Calculated properties

formula, symmetry, method, Re(ε) at 633 nm, imaginary permittivity ε″ at 633 nm
La2Rh3As, R-3m, r2SCAN, -2.5, 23
Hf3ScTi2, "P-62m, hexagonal", r2SCAN, 3.5, 23
Ag8Bi3Ca, "P3m1, trigonal", r2SCAN, -4.9, 27
RbAg4Cl7, Immm, r2SCAN+rVV10, -0.01, 0.97
AuBaF, "Cmcm, orthorhombic", r2SCAN+rVV10, 13, 3.4
CuHf2In, "P4/mmm, tetragonal", r2SCAN, -3.8, 16
AuPt2Sr5, "I4/mcm, tetragonal", r2SCAN, -5.1, 12
Mg3PdAg2, P-3m1, r2SCAN, -11, 6.6
YV2Ru2, I4/mmm, r2SCAN, 8.0, 19
Rh4SnTiZn2, "P4/mmm, tetragonal", r2SCAN, 13, 24
GaSnTi6, "Pm-3, cubic", r2SCAN, 0.73, 25
C4Lu4Ni13, "Cmmm, orthorhombic", r2SCAN, -0.71, 19
Cu2P4Sr, "Fddd, orthorhombic", r2SCAN, 16, 7.5
GeIn2Pd8, "Immm, orthorhombic", r2SCAN, -9.3, 17
Pd2AuZn, Fm-3m, r2SCAN, -6.4, 17
Ba4FSb2, "I4/mmm, tetragonal", r2SCAN+rVV10, 11, 2.4
Mo5Nb4Zr, "P4/mmm, tetragonal", r2SCAN, -4.4, 21
GaIrSc2, "P4/mmm, tetragonal", r2SCAN, -0.30, 20
CaN2Rh2Sr, "P-4m2, tetragonal", r2SCAN, -3.2, 4.9
CaGa2Zn3, "C2/m, monoclinic", r2SCAN, -2.6, 24
GaRh2Zn, "Fm-3m, cubic", r2SCAN, 1.7, 16
LaTiPt2Cu, I-4m2, r2SCAN, 5.1, 17
Pd4InAl3, R3, r2SCAN, -3.6, 17
As2PtTi6, "P-62m, hexagonal", r2SCAN, -4.0, 25